DFT results

Formula, Space group, Functional, Result
GdNbO4, C2/c, r²SCAN, "κ-weighted median phonon MFP (r2SCAN, BTE, 300 K) 18.9 nm; four-phonon scattering fraction for heat-carrying modes at 300 K from the Boltzmann transport equation with r2SCAN 8.8 %; phonon thermal conductivity divided by linear expansion coefficient at 300 K from r2SCAN 0.44 MW/m"
Ba2AuAs, Cmcm, r2SCAN+rVV10, "κ-weighted median phonon MFP (r2SCAN, BTE, 300 K) 13.8 nm; four-phonon scattering fraction for heat-carrying modes at 300 K from the Boltzmann transport equation with r2SCAN 15.2 %"